First-principles data

## tetragonal YV$_{2}$Al$_{4}$ (No. 139), (101) slab, 12.3 Å slab
r²SCAN results
⟨d$_{NN}$⟩: 2.608 Å
height difference between the highest and lowest nuclei in the film: 10.68 Å
shortest nearest-neighbor distance: 2.303 Å

## K2NiF4-type Ca$_{2}$SiO$_{4}$ (No. 139), point defect Au$_{Si}$, substituted fraction x = 1/5
HSE06 results
calculated width of the largest electronic gap close to E$_{F}$: 2.465 eV
calculated E$_{gap}$ (HOMO-LUMO): 2.028 eV
M$_{tot}$ per cell: 1 Bohr magnetons
maximum atom-resolved spin moment: 0.460 Bohr magnetons

## hexagonal CoPt$_{5}$ (No. 189), (10$\bar{1}$0) slab, 12.3 Å slab
HISS results
net magnetization: 0.83 μB per atom

## Mg₃SnSTeSe₂ (Cm)
r²SCAN results
calculated band gap: 0.84 eV

## wurtz-stannite Cu$_{2}$ZnSiS$_{4}$, point defect Ca$_{Cu}$, substituted fraction x = 1/8
PET-OMat-S (machine-learned potential) results
ΔE$_{sub}$: -1.78 eV

## triclinic In$_{5}$AlAs$_{6}$ (No. 2), neutral point defect Va$_{In}$ (site 3 of 3), supercell size: 36 atoms
HSE06 results
DOS within ~0.4 eV of E$_{F}$: 0.365 states/eV per atom

## monoclinic La$_{2}$GaN$_{3}$ (No. 15), (001) slab, 17.8 Å slab
HSE06 results
CBM depth below vacuum: 1.89 eV

## monoclinic Cs$_{2}$SrSn$_{2}$Se$_{4}$ (No. 12), (010) slab, 8.5 Å slab
SG4 results
remark: doubtful: the cells may differ in a second way, such as a distortion that only some of them made, so their differences needn't come from the stated change
CBM depth below vacuum: 2.78 eV